According to r²SCAN, TaNbCo4 (space group Cmc21) (remark: doubtful) has a mixing enthalpy with respect to P63/mmc TaCo$_2$ and P63/mmc NbCo$_2$ of 0.913 meV/atom.